Computed values

crystal; space group; case; method; remark; net spin moment [Bohr magnetons per atom]; measured
Li14 Mn2 O9; P3̄; under biaxial strain of +1% in the (0001) plane; PBEsol+U; -; 0.40; -
C4 Cr2 Nb1 Ta1; P2/m; -; HISS; -; 0.67; -
calcite-type FeBO3; R-3c; -; DFT-r2SCAN; -; 0.00; -
MnCo; Pm-3m; +4.5% uniaxial strain along [001], other dimensions held; DFT (LDA); -; 1.97; -
Ti2CoAl5; P4/mmm; at 1.5 GPa; DFT-r2SCAN; -; 0.19; -
rambergite (MnS); -; 90-degree spiral spin configuration; DFT-HSE06; -; 0.00; -
K1 O1 S2 V2; P4/mmm; under biaxial strain of +1.6% in the (001) plane; HSE03; -; 0.00; -
Co1 Mn2 Ni3; P3m1; -; DFT-PBEsol; -; 0.52; -
Co1 Hf2 In1; P4/mmm; -; DFT (LDA); -; 0.04; -
Fe1 Ir2; P3̄m1; magnetic ordering: UUD; DFT-HSE06; -; 0.39; -
Fe1 Ge2 Mg6; P6̄2m; under biaxial strain of -4.5% in the (112̄0) plane; DFT-HSE06; -; 0.30; -
Ba1 Mn1 O4 Zn1; Fmm2; -; DFT-r2SCAN; -; 0.00; -
Co3 Cu1 Mo3; R3m; at a pressure of 12 GPa; N12; -; 0.21; -
Ag2 Cu2 Ni3; C2/m; lattice parameters set to Pd₃Ag₂Cu₂ values; DFT-r2SCAN; -; 0.26; -
hexagonal Rb₂MnF₆; -; in the ferromagnetic phase; DFT-r2SCAN; -; 0.33; -
Mn4Fe2InGa; Pmmm; on the lattice of Mn4Fe2AlGa; DFT-PBEsol; -; 1.38; -
Co3Ni2; R-3m; -; SCAN+rVV10; -; 1.39; Co0.6Ni0.4 (alloy, Fm-3m): saturation moment per atom = 1.33 μB
Fe1 Si1; P6₃/mmc; initial structure: NiAs type; DFT-PBEsol; doubtful; 0.16; Fe1 Si1 (phase not stated): saturation moment per atom = 0.1 μB (5 K, disordered alloy, per Fe atom, magnetisation measurements)
Mg1 O4 Ru1; I4₁/a; -; DFT-PBEsol; -; 0.18; -
Cu4 Fe1 Ru1; Pmmm; -; DFT-r2SCAN; -; 0.56; -
Co9 Ga2 Zn1; P4/mmm; at a pressure of 4 GPa; GAM; -; 1.14; -
Co1 La2 Ni1 Ru2; C2/m; -; optPBE-vdW; -; 0.19; -
Ag1 Co8 Ni1; P3m1; under biaxial strain of +1% in the (112̄0) plane; DFT-PBEsol; -; 1.37; -
Ba2 Bi1 O6 Ru1; Fm3̄m; -; DFT-r2SCAN; not the ground state; 0.30; -